## Ge (110) surface, 4.0 Å thick hydrogen-passivated film
GGA-PBEsol results
distance between the film's outermost nuclei other than H: 1.935 Å
shortest distance between two atoms other than H: 2.428 Å

## SnSi3 (P3m1), (11-20) surface, 6.0 Å film, hydrogen-capped
r²SCAN results
distance between the film's outermost nuclei other than H: 4.218 Å
shortest distance between two atoms other than H: 2.354 Å

## SnSiGe2 (110) surface (I-42d, No. 122), 6.3 Å thick hydrogen-passivated film
GGA-PBE results
distance between the film's outermost nuclei other than H: 4.321 Å
shortest distance between two atoms other than H: 2.406 Å

## Si3Ge (010) surface (Imm2, No. 44), 6.4 Å thick hydrogen-passivated film
GGA-PBE results
distance between the film's outermost nuclei other than H: 3.955 Å
shortest distance between two atoms other than H: 2.355 Å

## SnGe4Si (11-20) surface (P3m1, No. 156), 4.1 Å thick hydrogen-passivated film
GGA-PBE results
distance between the film's outermost nuclei other than H: 2.228 Å
shortest distance between two atoms other than H: 2.404 Å

## Ge3Si (10-10) surface (P63mc, No. 186), 13.7 Å thick hydrogen-passivated film
GGA-PBEsol results
distance between the film's outermost nuclei other than H: 12.57 Å
shortest distance between two atoms other than H: 2.390 Å

## zinc-blende SiGe (110) surface (F-43m, No. 216), 6.0 Å thick hydrogen-passivated film
GGA-PBE results
distance between the film's outermost nuclei other than H: 3.901 Å
shortest distance between two atoms other than H: 2.410 Å

## lonsdaleite (C) (P63/mmc, No. 194), (10-10) slab, 4.3 Å thick hydrogen-passivated film
GGA-PBEsol results
distance between the film's outermost nuclei other than H: 2.841 Å
shortest distance between two atoms other than H: 1.525 Å

## 4H-SiC (10-10) surface, 5.4 Å thick hydrogen-passivated film
GGA-PBE results
distance between the film's outermost nuclei other than H: 4.435 Å
shortest distance between two atoms other than H: 1.883 Å

## Sn2SiGe3 (010) surface (Cm, No. 8), 6.3 Å thick hydrogen-passivated film
GGA-PBEsol results
distance between the film's outermost nuclei other than H: 4.193 Å
shortest distance between two atoms other than H: 2.393 Å

## Si (111) surface, 15.8 Å thick hydrogen-passivated film
GGA-PBE results
distance between the film's outermost nuclei other than H: 13.35 Å
shortest distance between two atoms other than H: 2.359 Å

## SnGe2 (11-20) surface (P3m1, No. 156), 4.2 Å thick hydrogen-passivated film
GGA-PBEsol results
distance between the film's outermost nuclei other than H: 2.207 Å
shortest distance between two atoms other than H: 2.429 Å

## SiSn (010) surface (Amm2, No. 38), 15.0 Å thick hydrogen-passivated film
GGA-PBE results
distance between the film's outermost nuclei other than H: 13.01 Å
shortest distance between two atoms other than H: 2.367 Å

## Ge2Si3 (C2/m), (100) surface, 9.8 Å film, hydrogen-capped
GGA-PBEsol results
distance between the film's outermost nuclei other than H: 7.848 Å
shortest distance between two atoms other than H: 2.347 Å

## SiGeC2 (100) surface (P-4m2, No. 115), 11.0 Å thick hydrogen-passivated film
r²SCAN results
distance between the film's outermost nuclei other than H: 9.556 Å
shortest distance between two atoms other than H: 1.871 Å

## zinc-blende SnGe (110) surface, 6.6 Å thick hydrogen-passivated film
GGA-PBE results
distance between the film's outermost nuclei other than H: 4.292 Å
shortest distance between two atoms other than H: 2.657 Å